Simulation summary

gallium(III) nitride, As_N-Mg_Ga complex, charge 0, spin 1/2, about C3v symmetry, nucleus: As with 3 Ga at 2.28 to 2.29 Å and 1 Mg at 2.52 Å, part of the defect and with the most spin by DFT-HSE06 (remark: the isotropic part lacks core polarization; in a test radical the isotropic part was over 25% off the all-electron value) → ⁷⁵As hyperfine principal component A1 (ordered by increasing magnitude) -96.7 MHz, intermediate-magnitude principal value of the ⁷⁵As hyperfine tensor -96.7 MHz, ⁷⁵As principal hyperfine coupling constant of largest magnitude 530 MHz
zinc-blende GaAs (F-43m), Na on Ga's site, charge -1, spin 1/2, about C3v symmetry, nucleus: As with 3 Ga at 2.40 to 2.41 Å and 1 Na at 2.65 Å, 4.55 Å from the atom with the most spin, mean of 3 alike by DFT-HSE06 (remark: the isotropic part lacks core polarization; in a test radical the isotropic part was over 25% off the all-electron value) → ⁷⁵As hyperfine principal component A1 (ordered by increasing magnitude) 2.93 MHz, intermediate-magnitude principal value of the ⁷⁵As hyperfine tensor 3.23 MHz, ⁷⁵As principal hyperfine coupling constant of largest magnitude 19.8 MHz